Calculated properties

Pb₂TeBr₂ (P3̄m1) by HSEsol (remark: without LO-TO splitting) -> highest Γ-point phonon frequency 131 cm-1
VIrO₅ (C2/c), gap: HSE06, wavelength: 339, period: 137, width: 41, height: 205 by Meep, on r²SCAN+U -> polarization extinction ratio (PER) of the wire grid at 339 nm 24.6 dB, WGP transmission T (λ = 339 nm) 46 %
VScTe₂O₈ (P2₁/c) by a photodiode's simulation (drift-diffusion, with HSE06's gap and AMSET on r²SCAN's bands) -> photodiode 3 dB bandwidth 0.27 GHz, bandwidth-efficiency product (BEP) 0.27 GHz, photocurrent density at saturation 40.8 A/cm², quantum efficiency at a wavelength of 193 nm 100 %
V₄CoNiO₁₂ (P1) by r²SCAN+U -> enthalpy of formation -2.1 eV per atom
MoCaO₄ (C2/m) by hybrid DFT (HSE06) -> static dielectric constant ε_0 7; vs experiment: MoCaO4 (I41/a): static permittivity 10.8 (ceramic, at microwave frequency)
Gd3InO6 (R-3) by hybrid DFT (HSE06) -> calculated band gap 5.0 eV
IrHf₂Ge (P2₁/m) by DFT (r2SCAN) -> enthalpy of formation -0.9 eV per atom
Ba2BiSbO6 (R-3), (11-20) surface by DFT (r2SCAN) (remark: may be polar) -> specific surface energy 1.3 J m-2
Hf3SiN (Cmcm) by r²SCAN, intrinsic part, bands filled at 300 K -> SHC for spin along the spin-current direction (r2SCAN) 138 ħ/e S/cm, intrinsic spin Hall conductivity calculated with r²SCAN -591 ħ/e S/cm
Co₂Te₃O₈ (C2/c) by PBEsol+DMFT at 600 K with no U on the anions, paramagnetic, at long wavelengths -> static electronic refractive index (DFT+DMFT) 2.22
CsCl-type HgMn, (110) facet by DFT (r2SCAN) -> specific surface energy 0.9 J m-2
Sn₂Ni₂TiSc (P4̄m2), spin-orbit: if heavy by the Boltzmann equation for a metal (on r²SCAN's electron-phonon coupling, with PBEsol's spin-orbit correction) -> ρ_ph(300 K) 74.17 micro-ohm cm, ρ_ph(300 K) along the best-conducting direction (r2SCAN, SOC-corrected where applicable) 68.62 micro-ohm cm, resistivity anisotropy ρ_max/ρ_min (r2SCAN, with any spin-orbit correction) 1.29, r2SCAN electron mean free path at 300 K, including any spin-orbit correction 3.2 nm, Drude momentum relaxation time of electrons at 300 K in r2SCAN, with any spin-orbit coupling correction included 9.7 fs, 300 K resistivity of 8-nm-wide square nanowires from r2SCAN, corrected for spin-orbit interaction where applicable 90.0 micro-ohm cm
Cu2AlBS4 (I-4) by the Bethe-Salpeter equation for an X-ray absorption spectrum (on r²SCAN's bands) -> X-ray absorption cross section at the first maximum of the sulfur K edge from the Bethe–Salpeter equation 0.22 Mb
SrAg2Si2 (I4/mmm) by DFT (r2SCAN) -> ħω_p (r²SCAN) 5.36 eV, electrical resistivity of a square nanowire 8 nm wide at 300 K (r2SCAN) 21.8 micro-ohm cm, electrical resistivity due to phonon scattering at 77 K, calculated with Ziman's formula and the r2SCAN functional 1.43 micro-ohm cm, electron mean free time in the Drude model at 300 K 16.8 fs, temperature coefficient of the phonon-limited resistivity at 300 K in r2SCAN 0.377 % per K, ratio of the largest to the smallest principal resistivity calculated with r2SCAN 1.58
V₂In₂O₇ (C2/m) by DFT (r2SCAN) -> crystal density 5.03 g/cm^3, formation energy ΔE_cp relative to the most competing phases 16 meV per atom, atomization energy per atom 5.36 eV per atom
wurtz-stannite CdCu₂SiSe₄ by strained cells' stresses (r²SCAN) -> longitudinal elastic modulus (AMSET input) 101 GPa
V₂Tl₂Rb₂O₇ (P3̄m1) by r²SCAN+U -> bulk modulus K 33 GPa
IrSc₃O₆ (R3̄) by r²SCAN with the gap of HSE06, with independent particles -> extinction coefficient κ of the film at a wavelength of 193 nm 0.17, thin-film refractive index (n) at λ = 193 nm 2.59
NiScH₄ (Cmc2₁) by r²SCAN with the coupling to phonons -> electronic heat capacity coefficient calculated with r2SCAN, after any correction for spin-orbit interaction 3.24 mJ/(mol K²)
Sr₂Ge₃O₈ (C2/m) by r²SCAN0, of the electrons alone, at long wavelengths -> birefringence magnitude 0.064, optical refractive index 1.773
Hf3Zn3N (Fd-3m) by DFT (r2SCAN) -> min ω_opt(Γ) 82 cm-1, frequency of the highest optical mode at q = 0 neglecting LO–TO splitting 567 cm-1
Ge₂TeS (P2₁/m) by hybrid DFT (HSE06) (remark: without LO-TO splitting) -> highest Γ-point phonon frequency 304 cm-1
InBa₂O₃F (P4/nmm) by DFT (r2SCAN) -> bulk modulus K 91 GPa
Pt₈Si₂B (C2/m), (111̄) facet by DFT (r2SCAN) -> specific surface energy 1.8 J m-2
NaSbTeO₆ (P3̄1c), temperature: 300, mass of: Sb, mass: 74.9 by Boltzmann equation in r²SCAN, with Sb's mass set to 74.9 -> wave-like tunneling fraction of the lattice thermal conductivity at 300 K from the Boltzmann transport equation in r2SCAN with the mass of one element altered 2.54 %, four-phonon scattering fraction for heat-carrying modes at 300 K from the Boltzmann transport equation with r2SCAN and an altered atomic mass for one element 12.4 %, Λ_50 at 300 K (phonon BTE, r2SCAN, mass of one element changed) 45.9 nm, lattice thermal conductivity along the a axis at 300 K from the Boltzmann transport equation in r2SCAN with the atomic mass of one element changed 16.79 W/(m·K), κ_L along b at 300 K (r2SCAN, phonon BTE, modified mass for one element) 16.79 W/(m·K), lattice thermal conductivity along the c axis at 300 K (BTE, r2SCAN, one element's mass modified) 1.83 W/(m·K)
CdHgCa₂S₄ (I4̄2m) by hybrid DFT (HSE06) -> enthalpy of formation -1.3 eV per atom
chernovite-(Y) (YAsO₄) by DFT (r2SCAN) -> r2SCAN-BTE κ_l ∥ a at 300 K 11.07 W/(m·K), r2SCAN lattice thermal conductivity κ_L in the b direction at 300 K from the phonon Boltzmann equation 11.07 W/(m·K), κ_L,c(300 K) from DFT (r2SCAN) + phonon BTE 17.95 W/(m·K), phonon mean free path at which the normalized cumulative κ_L reaches 0.5 (BTE with r2SCAN, T = 300 K) 35.8 nm, average LTC at 300 K excluding isotope scattering, from r2SCAN Boltzmann transport calculations 13.38 W/(m·K), fractional four-phonon contribution to the inverse lifetime of heat-carrying phonons at 300 K from Boltzmann transport theory at the r2SCAN level 5.8 %
NbMo4 (C2/m), (201) surface by DFT (r2SCAN) -> work function Φ 3.9 eV
Zr₂Ge (I4/mcm) by DFT (r2SCAN) -> ħω_p (r²SCAN) 3.73 eV, electrical resistivity of a square nanowire 8 nm wide at 300 K (r2SCAN) 17.9 micro-ohm cm, electrical resistivity due to phonon scattering at 77 K, calculated with Ziman's formula and the r2SCAN functional 2.90 micro-ohm cm, r2SCAN Drude scattering time τ at 300 K 16.5 fs, temperature coefficient of the phonon-limited resistivity at 300 K in r2SCAN 0.368 % per K, ratio of the largest to the smallest principal resistivity calculated with r2SCAN 2.77
BeZnTe₂ (P4̄m2), temperature: 300 by hybrid DFT (HSE06) -> phonon thermal conductivity in the direction of highest conductivity at 300 K from HSE06 Boltzmann transport calculations 21.60 W/(m·K), orientation-averaged phonon thermal conductivity at 300 K excluding phonon-isotope scattering (BTE with the HSE06 hybrid functional) 22.34 W/(m·K), HSE06-BTE ratio of four-phonon to total scattering for heat-conducting modes at T = 300 K 11.0 %, MFP below which phonons contribute 50% of κ_lat at 300 K (HSE06, BTE) 113.5 nm, BTE-calculated a-axis lattice thermal conductivity κ_L at T = 300 K at the HSE06 level 21.60 W/(m·K), κ_ph,b (300 K, HSE06 BTE) 21.60 W/(m·K)
W₂InNaO₈ (P2/c) by DFT (r2SCAN) -> r2SCAN-BTE κ_l ∥ a at 300 K 1.83 W/(m·K), r2SCAN lattice thermal conductivity κ_L in the b direction at 300 K from the phonon Boltzmann equation 2.68 W/(m·K), κ_L,c(300 K) from DFT (r2SCAN) + phonon BTE 5.45 W/(m·K), phonon mean free path at which the normalized cumulative κ_L reaches 0.5 (BTE with r2SCAN, T = 300 K) 18.6 nm, average LTC at 300 K excluding isotope scattering, from r2SCAN Boltzmann transport calculations 3.33 W/(m·K), fractional four-phonon contribution to the inverse lifetime of heat-carrying phonons at 300 K from Boltzmann transport theory at the r2SCAN level 4.6 %
ZnSiAsP (I212121) by AMSET without the carriers' screening of phonons (r²SCAN's bands fitted to HSE06's, with spin-orbit coupling) -> μ_e (AMSET, 600 K) 148 cm² V⁻¹ s⁻¹, (S²σ)_max (n-type, T = 600 K, AMSET) 38.2 μW/(cm K²), AMSET thermopower at n = 10¹⁹ cm⁻³ and T = 600 K -363 μV K⁻¹, zT_max (n-type, 600 K, assumed κ_lat) 1.21, electron drift mobility along the second-best axis at T = 600 K from AMSET 149 cm² V⁻¹ s⁻¹, intrinsic electron–polar-phonon scattering rate at 600 K 26.1 per ps